Calculated properties

r2SCAN+rVV10 predicts that Ba<sub>2</sub>Cu<sub>2</sub>NiS<sub>4</sub> (Fddd, no. 70) has a mass density of 5.13 g/cm^3, an E<sub>hull</sub> (compound itself excluded from the hull) of 276 meV atom⁻¹, a crystal binding energy relative to isolated atoms of 4.34 eV/atom and a DOS(E<sub>F</sub>) of 0.55 per eV per atom.

PBE, from the elastic constants predicts that UB (C2/m, no. 12) has a polycrystalline longitudinal sound velocity of 5.04 km/s, a polycrystalline shear wave velocity v<sub>s</sub> of 3.14 km/s and a θ<sub>D</sub> from the elastic constants C<sub>ij</sub> of 434 K.